DFT results

Fe2NdSi2 [I4/mmm], elements: metals by r²SCAN => minimum swap energy ΔE_swap over pairs of unlike atoms 2.16 eV
Co4Si7Zr4 [I4/mmm], elements: metals by r²SCAN => minimum swap energy ΔE_swap over pairs of unlike atoms 1.86 eV
RbTe4Y [P4/nbm], elements: metals by r2SCAN+rVV10 (remark: another defect is cheaper) => minimum swap energy ΔE_swap over pairs of unlike atoms 3.06 eV
Li5Zn2N3 [R3m] by r²SCAN => minimum swap energy ΔE_swap over pairs of unlike atoms -0.12 eV